Simulation summary

Sc2MnCo2 (Immm) was studied in r²SCAN, where its interband ε_2 at 0.5 eV equals 39, its interband ε_2 at 0.75 eV equals 36, its interband ε_2 at 1 eV equals 32, its interband ε_2 at 1.25 eV equals 30, its interband ε_2 at 1.5 eV equals 25 and its interband ε_2 at 2 eV equals 23. Within r²SCAN, Mg8IrZn2 (Imm2) is found to have a C_abs/V of a small sphere in water (400–700 nm) of 13 μm²/μm³ and a C_abs/V of a small sphere in water (700–1350 nm) of 3.4 μm²/μm³. Within r²SCAN, monoclinic NaSb2F7·H2O (P2_1/c, monoclinic) is found to have an electron effective mass m* of 2.30 mₑ. Within r²SCAN, orthorhombic ZrY3As4 (Cmmm, orthorhombic) (remark: metallic, and in good metals electrons carry most of the heat) is found to have a B/G of 1.46, a longitudinal wave velocity of 5.50 km/s, a transverse elastic wave velocity v_t of 3.29 km/s, an average sound speed v_avg of 3.64 km/s, a Debye temperature T_D of 379 K and a κ_L,min of 0.82 W/mK. Sr2PdTiO6 (Fm-3m) was studied in r²SCAN, where its volume per atom equals 12 Å3/atom. monoclinic TcCdO4Br (C2/m, monoclinic) was studied in r²SCAN, where its electron occupation of the 4d subshell per cadmium atom equals 9.9, its Cd 4d-band center vs. VBM (occupied states) equals -7.04 eV, its electron occupation of the 4d subshell per technetium atom equals 4.2, its Tc 4d-band center vs. VBM (occupied states) equals -5.70 eV, its electron occupation of the 2p subshell per oxygen atom equals 4.7 and its O 2p-band center vs. VBM (occupied states) equals -3.44 eV. Within r²SCAN, Ni3Rh3Ga (R-3) is found to have a nearest-neighbour Ni–Ni distance of 2.51 Å and a minimum rhodium–gallium bond distance d_min of 2.55 Å. trigonal Rb2CsCl3 (P-3m1, trigonal) was studied in r2SCAN+rVV10, where its mean Cs Bader volume equals 39.3 Å³, its mean Rb Bader volume equals 29.1 Å³ and its mean Cl Bader volume equals 39.8 Å³. orthorhombic PbRb2O3 (Pnma, orthorhombic) was studied in r2SCAN shifted to the HSE06 gap, where its static refractive index n(0) equals 1.88, its high-frequency dielectric constant equals 3.54, its n(589 nm) equals 1.97, its Δn(λ → ∞) equals 0.062, its birefringence at 589 nm equals 0.087 and its threshold energy for direct absorption of 1 per micrometer equals 2.80 eV. orthorhombic Ga4IrBa (Pmma, orthorhombic) was studied in r²SCAN, where its Ba 5d partial density of states at the Fermi level per eV per Ba atom equals 0.30, its Ir 5d partial density of states at the Fermi level per eV per Ir atom equals 0.35, its Ga 4s partial density of states at the Fermi level per eV per Ga atom equals 0.036 and its Ga 4p partial density of states at the Fermi level per eV per Ga atom equals 0.28. Within r²SCAN, tetragonal Au2AgCu (I4/mmm, tetragonal) is found to have a C_abs/V of a small sphere in water (400–700 nm) of 31 μm²/μm³ and a C_abs/V of a small sphere in water (700–1350 nm) of 0.98 μm²/μm³. Within r2SCAN+U+rVV10, monoclinic FeCaCl6 (C2, monoclinic) is found to have a mean Bader charge on calcium atoms of 1.61 e, a mean Bader charge on iron atoms of 1.66 e and a mean Bader charge on chlorine atoms of -0.55 e. Within r²SCAN, hexagonal Al3RuHf3Ge2 (P-62m, hexagonal) is found to have a C_abs/V of a small sphere in water (400–700 nm) of 9.9 μm²/μm³ and a C_abs/V of a small sphere in water (700–1350 nm) of 4.6 μm²/μm³. Within r2SCAN+U, tetragonal WCdLiF8 (I-4, tetragonal) is found to have an electron occupation of the 4d subshell per cadmium atom of 10, a Cd 4d-band center vs. VBM (occupied states) of -6.79 eV, an electron occupation of the 5d subshell per tungsten atom of 2.9, a W 5d-band center vs. VBM (occupied states) of -5.13 eV, an electron occupation of the 2p subshell per fluorine atom of 5.6 and a F 2p-band center vs. VBM (occupied states) of -4.23 eV. Within r2SCAN+U+rVV10, trigonal VInYCl6 (P-31c, trigonal) is found to have an electron effective mass in the ab plane of 2.9 mₑ and a m_e*[001] of 2.3 mₑ. Sr3ScNb2O9 (P-3m1) was studied in r²SCAN, where its volume per atom equals 13 Å3/atom. HfRhZn11 (C2/m) was studied in r²SCAN, where its C_abs/V of a small sphere in water (400–700 nm) equals 14 μm²/μm³ and its C_abs/V of a small sphere in water (700–1350 nm) equals 4.5 μm²/μm³. Within r²SCAN, HfRh2Pt (P4/mmm) is found to have an interband ε_2 at 3 eV of 26 and an interband ε_2 at 5 eV of 11. Within HSE06, K3VCl6 (P21/c) is found to have a theoretical electronic band gap of 3.1 eV. Within r²SCAN, orthorhombic PtPd2Rh2 (Cmcm, orthorhombic) is found to have a mean Bader charge on rhodium atoms of 0.14 e, a mean Bader charge on palladium atoms of 0.00 e and a mean Bader charge on platinum atoms of -0.27 e. Within HSE06, orthorhombic ScNaB14 (Imma, orthorhombic) is found to have a theoretical E_g^dir of 1.30 eV and a theoretical band gap with SOC of 1.06 eV. Within r²SCAN, orthorhombic SnIn5La6 (Immm, orthorhombic) is found to have a colour parameter L* of 82, an a* (CIELAB colour) of -1, a yellowness (b*) of 2 and a C* (CIELAB color) of 3. orthorhombic NbO2F5 (Imm2, orthorhombic) was studied in r2SCAN+rVV10, where its nearest-neighbour O–O distance equals 1.21 Å and its minimum niobium–fluorine bond distance d_min equals 1.85 Å. Within HSE06, rhombohedral MgCoTiP3O12 (R3c, rhombohedral) is found to have a max. abs. magnetic moment per Co atom (within atomic spheres) of 3.13 μB.